AgBiO₂ [P4mm, #99] | HSEsol | calculated band gap 0.99 eV